Simulation summary

According to HSE06, an As dangling bond (backed by two Ga and one Al) with added F near the interface of Al2O3 on As-terminated GaAs(001) (1.0 Å into the GaAs from interface 2, the lower As-terminated (001) face of GaAs against Al2O3) (remark: one site in one model; the site was built around H, so may be tight; a lower structure may be missing; the passivant also bonds to other atoms; not checked against measurements) has a binding energy of F relative to an interstitial F 8.9 Å into the GaAs, E_F at the VBM of GaAs (positive = bound) of 0.36 eV.